formula, system, theory, remark, energy above the bulk rutile polymorph (P42/mnm) plus free HF at 0 K [meV per cation]
a free-standing (100) film of 6 cation layers cut from rutile (P42/mnm) TiO2, "2×2 cell, with 5 HF taken up on each face per 54 Å² cell", one-shot HSE06 on r2SCAN+rVV10 orbitals and geometries, not checked against measurements; these methods wrongly put other TiO2 phases below rutile, -228.7